Calculations on the ligand transfer O* + SOBr2 → O-SOBr* + Br*, which hands Br to a top Si atom (originally bonded to 4 O) on amorphous SiO2 containing 1.4 free OH per nm² (simulation cell with a 1.45 nm² cross-section parallel to the surface) with HSE06-D3(BJ)//r²SCAN+rVV10 (remark: not checked against measurements; a lower path may exist; one patch of a glass that a learned potential made; the barrier may be largely the molecule's release from another site; the site is in a strained three-membered ring; the surface is metastable, as it has a lower form) yield a ΔE‡ relative to the adsorbed state of 1.90 eV, a relative energy of the transition state, with the separated reactants as zero of 0.99 eV, a reverse barrier of 2.21 eV and an overall barrier height, max(E_j − E_i) for state j after state i of 1.90 eV.